BeCN$_2$ (No. 119) / r²SCANh / ε$_s$: 6.3
beta-BBO (BaB$_2$O$_4$) / HSE06 hybrid DFT / ε$_s$: 8.2; vs expt.: static permittivity = 8.1 (β, single crystal, along c, unclamped (constant stress))
Na$_{14}$Cu$_7$Ti$_5$Sn$_2$O$_{28}$ (No. 2) / r²SCAN+U, with HSE06's ε∞ / ε$_s$: 19.1
BaZn$_2$O$_3$ (No. 71) / r2SCAN meta-GGA / ε$_s$: 24.4
Bi$_3$Fe$_2$GaO$_9$ (No. 9) / r²SCAN+U, with HSE06's ε∞ / ε$_s$: 40.7
LuCdF$_5$ (No. 148) / PBE0 / ε$_s$: 12.7
SrC$_2$O$_2$N$_2$ (No. 161) / r²SCANh / ε$_s$: 8.8
NaHoF$_4$ (No. 125) / r²SCAN0 / ε$_s$: 8.1
TiV2O6 (Pmn21) / r²SCAN+U, with HSE06's ε∞ / ε$_s$: 48.7
Bi$_2$Ti$_2$O$_7$ (No. 46) / r²SCANh / ε$_s$: 68.3; vs expt.: Bi2Ti2O7 (Fd-3m): static permittivity = 104
CaCdSiS$_4$ (No. 40) / r²SCAN+rVV10 / ε$_s$: 11.5
ScAl$_{16}$N$_{17}$ (No. 36) / r2SCAN meta-GGA / ε$_s$: 8.7
ScAlTiO5 (Amm2) / r2SCAN meta-GGA / ε$_s$: 16.2
Li3Ba2NbN4 (C2/c) / HSE06 hybrid DFT / ε$_s$: 19.4
ThTiO4 (I41/a) / r2SCAN meta-GGA / ε$_s$: 22.4
LiBe$_2$GaO$_4$ (No. 121) / r2SCAN meta-GGA / ε$_s$: 7.3
Ga$_2$AlAs$_3$ (No. 156) / HSEsol / ε$_s$: 11.8
CsAlO$_2$ (No. 227) / r²SCAN0 / ε$_s$: 10.8
gamma-Ti$_3$O$_5$ / PBEsol+U / ε$_s$: 38.6
tetragonal LiBO$_2$ / r2SCAN meta-GGA / ε$_s$: 7.7
HBO$_2$ (No. 1) / r2SCAN meta-GGA / ε$_s$: 6.3; vs expt.: HBO2 (II, P21/c): static permittivity = 4.21 (ceramic, microwave frequency, cold sintered, 94.5% dense)
BaGd2O4 (Pnma) / r²SCAN, with HSE06's ε∞ / ε$_s$: 20.2
PbSc$_2$O$_4$ (No. 62) / r²SCANh / ε$_s$: 59.4
BaWNF$_5$ (No. 31) / HSE06 hybrid DFT / ε$_s$: 7.3